According to HSE06, Ga on C's site in 3C-SiC (F-43m) (charge +1, 2 unpaired electrons) (remark: rough, as its electronic state depends on the k-points) has an on-site spring constant k_min of gallium in the most compliant direction of 14.0 eV/Å², a middle eigenvalue of the on-site force-constant matrix of Ga of 14.0 eV/Å² and an on-site IFC of Ga (stiffest axis) of 24.3 eV/Å².